formula	space group	theory	bulk modulus [GPa]
La₅Si₃O₁₃	P6₃/m	r2SCAN	126
CaCoOTe	P6₃mc	r2SCAN+U	55
K₉Y₃Si₁₂O₃₂F₂	P-1	r2SCAN	59
Pt₄Cu₃Ge	I4/mmm	r2SCAN	213
Ni2Bi3	C2/m	r2SCAN	57
Ba₂Hf₇O₁₆	R-3	r2SCAN	197
TlTmS₂	R-3m	r2SCAN+rVV10	55
Y₃Ni₂Ge₃	Cmcm	r2SCAN	102